Computed values

Si3Ge (P-4m2) with Tl on 2.08% of the Si sites (7.5×10²⁰ cm⁻³), ordered alloy, periodic array of neutral dopants, site beside 2 Si and 2 Ge, at the undoped r2SCAN lattice, site symmetry mm2, no spin-orbit coupling
functional: TASK on r²SCAN geometries
remark: not checked against measurements; another form is close in energy, and other methods may prefer it
unfolded-band spectral weight at k_F: 66 %
Tl character of the band at the Fermi surface: 9.8 %
site-projected band weight at the Fermi surface (replaced atom, before doping): 1.4 %

MgZnO2 (Pmc2₁) with Mo replacing 3.12% of the Mg atoms, a dopant density of 6.6×10²⁰ cm⁻³, ordered alloy, periodic array of neutral dopants, at the undoped r2SCAN lattice, site symmetry 1, no spin-orbit coupling
functional: TASK on r²SCAN geometries
remark: not checked against measurements; another form is close in energy, and other methods may prefer it; dopant states pin the Fermi level, so the carrier count is an estimate
spectral weight kept by the unfolded band (conduction band, at the level that 0.5 electrons per dopant would reach): 81 %
share of the band on Mo (conduction band, at the level that 0.5 electrons per dopant would reach): 12 %
share of the band on the replaced atom before doping (conduction band, at the level that 0.5 electrons per dopant would reach): 0.3 %